DFT-r2SCAN predicts that TiCo3B2 [P6/mmm] has a Co quadrupolar coupling magnitude of 37.2 MHz, a highest NQR transition frequency for Co of 7.97 MHz, an electric field gradient V<sub>zz</sub> at B of -0.61 ×10²¹ V/m², a boron electric field gradient (EFG) asymmetry parameter of 0.00, a B quadrupolar coupling magnitude of 0.600 MHz and a highest NQR transition frequency for B of 0.300 MHz. DFT-r2SCAN gives Ga<sub>5</sub>Cu<sub>12</sub>Dy<sub>2</sub> [No. 166] an average Bader charge of Dy of 1.64 e, an average Bader charge of Cu of -0.27 e and an average Bader charge of Ga of -0.01 e.